Calculated properties

Formula	Symmetry	System	Functional	Result
(0 1 0)-oriented CrB-type nickel monoboride surface	-	nonmagnetic calculation	r2SCAN meta-GGA	surface energy per unit area 2.0 J m-2
RbPb2F5	Immm	-	HSE06 hybrid DFT	computed minimum direct band gap 5.24 eV; computed SOC-corrected band gap 4.81 eV
Sr2MnTeO6	P2_1/c	-	r2SCAN+U	formation energy per atom -2.4 eV atom⁻¹
titanium diphosphide	Pnma	-	r2SCAN meta-GGA	bulk elastic modulus 137 GPa